Simulation summary

oxygen vacancy near the interface of (110)-oriented GaAs with HfO<sub>2</sub>, 4.2 Å into the amorphous HfO2 from interface 1, the upper (110) face of GaAs against HfO2, at a site bonded to 4 Hf, Fermi level at the VBM of GaAs, against O2 molecules
functional: r2SCAN
remark: one site in one model; includes a wider rearrangement of the stack; not checked against measurements
formation energy of the 0 charge state: 6.53 eV
formation energy of the -1 charge state: 7.63 eV

RuCl₄ + AlI₃ → RuCl₃I + AlClI₂ (gas-phase ligand exchange)
functional: r2SCAN-D4//ωB97X-D3(BJ)
remark: not checked against measurements; a ground state's spin is unsure
298 K enthalpy of the transition structure for elementary step 2 of 2 on the singlet PES relative to infinitely separated reactants: -84.3 kJ/mol

amorphous In-Ga-Zn oxide (In:Ga:Zn = 1:2:1), O atom (bonded to 2 In, 1 Ga and 1 Zn; 2.50 Å from the defect) at interstitial H (charge +1; as a hydroxyl; nearest metals Ga at 2.4 Å, Ga at 2.8 Å, Ga at 2.8 Å, Zn at 2.8 Å and Ga at 2.9 Å)
functional: HSE06 on r2SCAN geometries
remark: such values missed their lab check; a learned potential made the glass; includes a lasting rearrangement of the glass
¹⁷O quadrupole coupling C_Q (eQV_zz/h): 4.07 MHz

amorphous InGaO_x (In/Ga = 1/1), O atom (bonded to 1 In and 2 Ga; 3.70 Å from the defect) at interstitial H (charge +1; as a hydroxyl; nearest metals Ga at 2.3 Å, Ga at 2.5 Å, In at 2.7 Å, In at 2.8 Å and Ga at 3.3 Å)
functional: HSE06 on r2SCAN geometries
remark: such values missed their lab check; a learned potential made the glass; includes a lasting rearrangement of the glass
¹⁷O quadrupole coupling C_Q (eQV_zz/h): 4.10 MHz

monoclinic ZrO<sub>2</sub>, substitutional calcium on the zirconium site complexed with substitutional titanium on the zirconium site, charge -2, atom: Ca with 7 O at 2.22 to 2.43 Å, part of the defect
functional: PBEsol ΔSCF on r2SCAN geometries
remark: such values missed their lab check, which had only other elements
Ca 2p core-level binding energy shift relative to substitutional Ca on the Zr site in charge state -2: 0.25 eV

reaction NiCl2* + Si* → NiCl* + SiCl* on Ni/Si-terminated NiSi(010) (axes b < a < c)
functional: harmonic transition-state theory on r2SCAN+rVV10//rev-vdW-DF2
remark: the same calculation in rev-vdW-DF2 missed its lab check on barriers; the barrier may be too low, as DFT didn't follow the whole path
log₁₀(k<sub>1</sub>/s⁻¹), forward step, per site with θ = 1 for each adsorbed reactant, T = 200 °C: 7.7
log₁₀(k<sub>1</sub>/s⁻¹), forward step, per site with θ = 1 for each adsorbed reactant, T = 300 °C: 8.6
log₁₀(k<sub>1</sub>/s⁻¹), forward step, per site with θ = 1 for each adsorbed reactant, T = 400 °C: 9.2
log10(k<sub>rev</sub>/s⁻¹) at 300 °C, per site at unit coverages: 3.8

amorphous-phase Ga<sub>2</sub>O<sub>3</sub>, O atom (bonded to 3 Ga; 2.90 Å from the defect) at an O vacancy (charge 0; the missing O was bonded to 3 Ga; nearest metals Ga at 1.4 Å, Ga at 1.7 Å, Ga at 2.3 Å, Ga at 3.0 Å and Ga at 3.6 Å)
functional: r2SCAN
remark: such values missed their lab check; a learned potential made the glass
¹⁷O quadrupole coupling C_Q (eQV_zz/h): 5.35 MHz
electric-field-gradient (EFG) asymmetry η: 0.34

bare Si(100), with buckled dimers (p(2×2)), surface Si atom (bonded to 3 Si, and to N of the adsorbate; 0.2 Å below the adsorbate-free surface's top heavy atom) beside reacted SiH2(NEt2)2 (split into C4H12NSi (on Si) and C4H10N (on Si)), coverage 0.42 per nm²
functional: HSE06 ΔSCF on r2SCAN+rVV10 geometries
remark: its lab check passed, but had no case like this; other products may be lower
Si 2p3/2 core-level binding energy (CLBE, from the surface's pre-adsorption vacuum level, aligned to one measured peak): 104.61 eV
XPS chemical shift of Si 2p3/2 from the substrate component: 0.31 eV

Ir(111), with a quarter layer of O in fcc hollows (2×2), C atom (bonded to O and Co, and to 3 Ir of the surface) of intact adsorbed Co(CO)3(NO), coverage 0.98 per nm²
functional: RPBE ΔSCF on r2SCAN+rVV10 geometries
remark: not checked against measurements; partly dissociated, with a bond stretched by over 18%; at best metastable, as a reacted form is lower
C 1s CLS with the bare substrate's work function added, vs. gaseous Co(CO)<sub>3</sub>(NO) (C site bonded to O and Co): -2.84 eV

the gas-phase dissociative ionization e⁻ + Ti(tBu)(OMe)3 → Ti(OMe)3⁺ + tBu + 2 e⁻
functional: B2GP-PLYP-D3(BJ)//ωB97X-D3(BJ)
remark: not checked against measurements
reaction threshold energy from thermochemistry at 0 K: 8.63 eV

cleavage of Si-C in SiF<sub>3</sub>-C<sub>2</sub>H<sub>5</sub>(aq) under acid hydrolysis by H<sub>3</sub>O⁺, cluster model of an as-deposited or plasma-exposed low-k dielectric film, microsolvated by 3 extra waters, 1 mol/L etchant, associative route
functional: ωB97M-V/SMD//B3LYP-D4
remark: this method missed its lab check; probably too high, as the hydronium must stay beside the bond
contribution of the gas-phase electronic energy to Δ‡G at T = 25 °C: 198.2 kJ/mol
continuum solvation contribution to ΔG‡ at 25 °C: -81.2 kJ/mol
ΔZPE‡ at 25 °C: 4.2 kJ/mol
thermal enthalpy contribution to ΔG‡ at 25 °C: -7.0 kJ/mol
-TΔS term in the Gibbs free energy barrier at 25 °C: 68.0 kJ/mol

monoclinic HfO<sub>2</sub> (P2<sub>1</sub>/c, monoclinic), substitutional silicon on the hafnium site complexed with substitutional silicon on the hafnium site, charge +1, spin 1/2, about C1 symmetry, nucleus: O with 3 Hf at 2.06 to 2.18 Å, 2.56 Å from the atom with the most spin
functional: HSE06
¹⁷O principal hyperfine coupling constant (smallest in magnitude): -2.69 MHz
intermediate-magnitude principal value of the ¹⁷O hyperfine tensor: -2.77 MHz
largest-magnitude principal value of the ¹⁷O hyperfine tensor: -9.78 MHz
core contribution to the ¹⁷O Fermi contact term: 1.70 MHz

cubic Y<sub>2</sub>O<sub>3</sub> (Ia-3, cubic), substitutional aluminum on the yttrium site, charge +1, spin 1/2, on the Y site with 6 O at a mean 2.28 Å, about C1 symmetry, nucleus: Y with 6 O at 2.23 to 2.40 Å, 2.34 Å from the atom with the most spin
functional: r2SCAN on HSE06 geometries
remark: the isotropic part lacks core polarization
isotropic hyperfine constant a of yttrium-89: 5.33 MHz
⁸⁹Y dipolar hyperfine coupling constant T (A∥ = A<sub>iso</sub> + 2T): -0.18 MHz

W (Im-3m), ordered alloy with P on 1 of 16 W sites, neutral W15P cell of symmetry Pm-3m, in tension along [100], other stresses relaxed
functional: r2SCAN
ε<sub>trans</sub> along [010] at ε<sub>axial</sub> = +1%: -0.3 %
ε<sub>trans</sub> along [010] at ε<sub>axial</sub> = +2.5%: -0.8 %
ε<sub>trans</sub> along [010] at ε<sub>axial</sub> = +5%: -1.5 %
ε<sub>trans</sub> along [010] at ε<sub>axial</sub> = +7.5%: -2.3 %
ε<sub>trans</sub> along [010] at ε<sub>axial</sub> = +10%: -3.1 %
ε<sub>trans</sub> along [010] at ε<sub>axial</sub> = +12.5%: -3.9 %

otherwise H-covered Ge(001)-2×1, reaction GeH3SiH3(g) → GeH3* + SiH3* (dissociative adsorption) at the two atoms of one dimer (bare Ge and bare Ge), 2.56 nm² cell
functional: HSE06-D3(BJ)//r2SCAN+rVV10 with a ωB97M-V cluster correction
remark: not checked against measurements
E<sub>ads</sub> of the unreacted molecule (negative = bound): -0.66 eV
reaction energy relative to the separated reactants: -2.29 eV

vitreous CaMgSi<sub>2</sub>O<sub>6</sub>, one H2O molecule
functional: r2SCAN on r2SCAN+rVV10 geometries
remark: not checked against measurements; a learned potential made the glass; for the intact gas, which may also react with the glass
incorporation energy at the lowest-energy site (relative to the isolated gas species, negative if bound, median of 5 supercells): -1.03 eV

gas-phase dissociative ionization e⁻ + Ga(OH)(Me-amd)2 → Ga(Me-amd)2 + OH⁺ + 2 e⁻, Me-amd: N,N'-dimethylacetamidinato
functional: B2GP-PLYP-D3(BJ)//ωB97X-D3(BJ)
remark: not checked against measurements
reaction threshold energy from thermochemistry at 0 K: 17.57 eV

third intermediate in the aqueous cleavage of the Si-Si bond of SiHF-Si on an edge of a ten-atom cage cut from silicon and capped with H, as on a (100) face (a cluster model of silicon) by NH2O⁻, 3 further explicit waters, etchant at 1 mol/L, associative path; at this point: with the bond broken and a new group on the center
functional: B3LYP-D4/C-PCM
Si(central)–Si(leaving) bond length: 5.467 angstrom

a-In–Ga–Zn–O with cation ratio In:Ga:Zn = 2:3:1, O atom (bonded to 1 In and 2 Ga at 1.84 to 2.18 Å), quenched sample no. 7, free of defects
functional: r2SCAN
remark: such values missed their lab check; a learned potential made the glass
¹⁷O quadrupole coupling C_Q (eQV_zz/h): 5.78 MHz
electric-field-gradient (EFG) asymmetry η: 0.25

substrate-free cubic CeO<sub>2</sub> film (Fm-3m fluorite phase, (111) orientation, 5 cation layers), 51 Å² surface cell, 3 × (one O swapped for 2 F) on each of the top and bottom faces
functional: one-shot HSE06 on r2SCAN+rVV10 orbitals and geometries
remark: not checked against measurements; one-shot gaps come out too wide in this compound; the k-mesh can miss a band edge
electron affinity E<sub>vac</sub> − E<sub>C</sub> (bulk E<sub>C</sub>, avg. of both faces): 3.80 eV

clean Rh(111) single-crystal surface, ordered monolayer of the carboxylic acid C12H25NO2 (R-COOH → RCOO* + ½ H2, R = 11-aminoundecyl)
functional: r2SCAN+rVV10 on rev-vdW-DF2 geometries
remark: this kind of calculation missed its lab check
surface density that minimises the energy per adsorbed molecule (4.02, 4.6 and 5.36 compared): 4.02 molecules/nm²

amorphous InZnO_x (In/Zn = 2/1), In atom (neighbours O at 2.05, 2.07, 2.09, 2.18 and 2.24 Å; nearest metal Zn at 2.90 Å; 2.28 Å from the defect) at an O vacancy (charge +2; the missing O was bonded to 4 In; nearest metals In at 2.1 Å, In at 2.3 Å, In at 2.5 Å, In at 2.6 Å and In at 3.3 Å)
functional: LAK ΔSCF on r2SCAN geometries
remark: not checked against measurements; a learned potential made the glass; without the cell's charged background, about 0.2 eV higher per unit of positive charge
indium 3d core-level binding energy minus its mean value in the film without defects: -0.11 eV

a shorted capacitor of polar (Pca21) HfO2 (111) between Re(0001) electrodes, 6 cation planes thick, hcp Re strained to fit the film, abrupt single-domain model, polarization counted from cubic fluorite, at the interface that the polarization points away from
functional: r2SCAN+rVV10
remark: not checked against measurements
film–electrode spacing, measured from the outermost cations to the first electrode plane: 2.98 angstrom
interface-plane rumpling on the electrode side: 0.23 angstrom
Bader charge summed over the near half of the electrode, per interface area: 1.54 e/nm²
avg. Bader charge, outermost film O: -1.26 e
maximum height of the film's O atoms above its outermost cation plane: 0.98 angstrom

first TS of aqueous HCl-mediated Ge-N bond cleavage in the oxidised Ge nitride surface model cluster GeF<sub>3</sub>-NHGe(OH)<sub>3</sub>, 3 further explicit waters, etchant at 1 mol/L, its parts already together, associative path; at this point: Ge-Cl forms
functional: B3LYP-D4/C-PCM
Ge–N(leaving group) distance: 1.784 angstrom
imaginary-mode frequency ν<sub>i</sub> (magnitude): 44 1/cm
d(Ge–Cl) of the forming bond: 3.305 angstrom
angle between the forming bond and the leaving-group bond: 72 deg